Computed values

Within PET-OMat-S (machine-learned potential), InAl2Sb3 in P3m1 is found to have an enthalpy of formation of -0.12 eV/atom.

GaAl2N3 in #8 (Cm order with 50% unlike pairs) was studied in PET-MAD-S 1.6 (machine-learned potential), where its enthalpy of formation equals -1.33 eV/atom.

RuCu in #166 was studied in DFT-r2SCAN (remark: doubtful: it includes the strain energy of another functional's geometry), where its enthalpy of formation equals 0.31 eV/atom.

CsLaO2 in #99 was studied in DFT (LDA), where its enthalpy of formation equals -2.56 eV/atom.

HfSiC2 in #156 was studied in DFT-r2SCAN (remark: doubtful: it includes the strain energy of another functional's geometry), where its enthalpy of formation equals -0.19 eV/atom.

BaSrSn2Se6 in Imm2 was studied in DFT-PBEsol, where its enthalpy of formation equals -0.92 eV/atom.

Within SevenNet-0 (machine-learned potential), HfZrVN3 in #156 is found to have an enthalpy of formation of -1.46 eV/atom.

Sc3Ga2N5 in #139 was studied in DFT (LDA), where its enthalpy of formation equals -1.46 eV/atom.

Within DFT-r2SCAN, aluminum orthotantalate in #115 is found to have an enthalpy of formation of -3.01 eV/atom.

YInB2N4 in #160 was studied in WC (remark: doubtful: it includes the strain energy of another functional's geometry), where its enthalpy of formation equals 0.05 eV/atom.

Ti3WSi4 in #47 was studied in MACE-MPA-0 (machine-learned potential), where its enthalpy of formation equals -0.38 eV/atom.

Within PET-OMat-S (machine-learned potential), AlBNSb in #156 (remark: doubtful: it includes the strain energy of another functional's geometry) is found to have an enthalpy of formation of 0.07 eV/atom.